Computed values

Crystal & Symmetry & Theory & Remark & Energy of mixing ΔE_mix (reference states: Hg2Mg3SSe4 and Hg2Mg3STe4, both in space group R3m) [meV atom⁻¹] \\
\hline
Hg2Mg3STe2Se2 & Pm & r2SCANh & doubtful: it includes the strain energy of another functional's geometry & 11.22 \\